Computed values

## ordered Si0.5Ge1.5C3 (Cm)
optB86b-vdW results
remark: doubtful: it includes the strain energy of another functional's geometry
energy of mixing from Si2C3 and Ge2C3 in the Cm structure: 7.295 meV/atom